Ga₄O₃ (P1, #1)
functional: DFT-r2SCAN
crystallographic density D_x: 5.19 g/cc
formation energy ΔE_cp relative to the most competing phases: 222 meV/atom
cohesive energy (E_coh): 4.13 eV per atom
density of states at the Fermi level: 0.01 per eV per atom

Sc₂Cr₃Ge₄ (Pnma, #62)
functional: DFT-r2SCAN
atomic volume: 16.5 A^3/atom

HfZrSn₂O₆ (Pc, #7)
functional: r2SCAN+rVV10
atomic volume: 15.0 A^3/atom

Fe₄Mo₂O₉ (P1̄, #2)
functional: r2SCANh
atomic volume: 10.4 A^3/atom

NaAl(CO₃)₂ (R3̄, #148)
functional: DFT-HSE06
computed E_g (direct): 7.52 eV
crystallographic density D_x: 2.86 g/cc
formation energy ΔE_cp relative to the most competing phases: -69 meV/atom

ScAsO₄ (scandium arsenate) (P2/c, #13), (010) surface plane
functional: DFT-r2SCAN
surface energy per unit area: 0.56 J/m^2

Cs₈CrO₅(N₃)₃F (P1, #1), (011) surface plane, spin-restricted
functional: r2SCAN+rVV10
remark: perhaps lowered by a distortion
surface energy per unit area: 0.25 J/m^2

LaTiN₂ (P4/nmm, #129), (101) surface plane
functional: DFT-r2SCAN
work function Φ: 2.60 eV

Nb₂Mn₃Al (P6₃/mmc, #194)
functional: DFT-r2SCAN
E_f: -0.19 eV per atom

MnRhCuAl₂ (I4mm, #107)
functional: DFT-r2SCAN
remark: the magnetic order is undecided
site magnetic moment (max.): 3.64 μB
saturation magnetic polarisation J_s: 0.00 T
magnitude of the spin polarisation P at the Fermi energy: 0.00 %
min(E_non-FM) − E_FM: -3 meV per magnetic atom

CaCrSi₂O₆ (C2/c, #15)
functional: r2SCAN+U
E_f: -2.96 eV per atom

SrCuScF₆ (P1̄, #2)
functional: DFT-r2SCAN
remark: the magnetic order is undecided
net spin moment: 0.04 μ_B/atom

ScHf5Nb2Mn8Fe3 (P-6m2)
functional: DFT-r2SCAN
bulk modulus B: 104 GPa

TiAu6 (Pnma)
functional: DFT-r2SCAN
atomic volume: 17.2 A^3/atom

Ti7WCo16Si8 (Fm-3m)
functional: DFT-r2SCAN
bulk modulus B: 222 GPa

CdMn₂WO₆ (P1̄, #2)
functional: r2SCAN+U+rVV10
crystallographic density D_x: 6.76 g/cc

In₂SbTe₅ (P1, #1)
functional: r2SCAN+rVV10
net spin moment: 0.00 μ_B/atom

Y₂Fe₃Ru (R3̄m, #166), double counting: fixed, bands: r2scan, kelvin: 600
functional: r2SCAN+DMFT at 600 K with a fixed double counting, paramagnetic
E_g (DMFT, paramagnetic): 0.0 eV
largest persistent on-site moment along one axis in the paramagnetic DMFT solution: 1.10 μB
largest instantaneous local magnetic moment along one axis from DMFT: 2.08 μB

Mn₃Al₂Si (C2/m, #12)
functional: DFT-r2SCAN
site magnetic moment (max.): 3.05 μB
saturation magnetic polarisation J_s: 0.00 T
magnitude of the spin polarisation P at the Fermi energy: 0.00 %
min(E_non-FM) − E_FM: -44 meV per magnetic atom

LaTiRuO₆ (P312, #149), bands: r2scan
functional: DFT-r2SCAN
frontier d-band width W: 0.83 eV
maximum hopping amplitude t_max of the frontier d bands: 0.090 eV
frontier d-level spread: 0.04 eV

TiTaFe4Ge2 (P4/mmm), double counting: fixed, bands: pbesol, kelvin: 600
functional: PBEsol+DMFT at 600 K with a fixed double counting, paramagnetic
E_g (DMFT, paramagnetic): 0.0 eV
DFT+DMFT mass enhancement factor: 1.79
Sommerfeld constant per formula unit calculated within DMFT: 31.3 mJ/(mol K²)
largest persistent on-site moment along one axis in the paramagnetic DMFT solution: 0.45 μB
largest instantaneous local magnetic moment along one axis from DMFT: 1.71 μB

Bi₆IrO₁₂ (R3̄, #148)
functional: DFT-r2SCAN
rigidity modulus: 50 GPa
modulus of elasticity in tension: 134 GPa

HfSnGeO₆ (P4₂nm, #102), spin-restricted
functional: r2SCAN+U+rVV10
E_f: -2.54 eV per atom

ScHg₂Sn (I4/mmm, #139)
functional: r2SCAN+rVV10
atomic volume: 21.9 A^3/atom